Simulation summary

[r2SCAN meta-GGA] t-Hf0.5Zr0.5O2:Sc (P42/nmc) with 12.5% Sc on the cation sublattice and 3.12% charge-compensating V_O on the O sublattice, clamped to the polar phase's (111) plane at +2% biaxial strain, in its own lowest orientation, one quasi-random Hf14Zr14Sc4O62 cell (remark: the same calculation in r2SCAN+rVV10 missed its lab check; the tetragonal cell is distorted, and is tetragonal only on average): one third of the trace of the static dielectric tensor at fixed strain = 30.0, static permittivity normal to the film at fixed strain, with its fourfold axis at about 55° to the film's normal = 26.3, minimum principal static dielectric constant (clamped, constant strain) = 21.7, intermediate principal value of the clamped static dielectric tensor = 30.6, greatest principal value of the static relative permittivity tensor at zero strain change = 37.7
[PBEsol on r²SCAN+rVV10 geometries] MgO:Be (rock salt, 1 Be_Mg in 16 f.u.), (111) film at -2% biaxial strain, space group Cm, pseudocubic axes a ≤ b ≤ c (remark: this method missed its lab check): aa component of the electronic dielectric tensor = 3.15, bb component of the electronic dielectric tensor = 3.15, ε∞ along c = 3.16